crystal, space group, system, method, remark, formation enthalpy [eV]
YScRuAg, P4mm, "neutral B interstitial, 32-atom cell, from the pure elements", PET-OMat-S (machine-learned potential), -, 0.42
La3Pt2Si4 (lanthanum platinum silicide), "C2/m, #12", "neutral platinum vacancy defect, 27-atom simulation cell, with respect to the elemental phases", DFT-HSE06, doubtful: it includes the strain energy of another functional's geometry, 3.29
TiAl3N4 (titanium aluminum nitride), "I4/mmm, #139", "neutral aluminum vacancy defect (site 1 of 2), 40-atom simulation cell, with respect to the elemental phases", DFT-HSE06, doubtful: it includes the strain energy of another functional's geometry, 0.07
Fe6Al2B, P-62m, "neutral Fe vacancy (14-fold site), 27-atom cell, from the pure elements", DFT-PBEsol, -, 2.12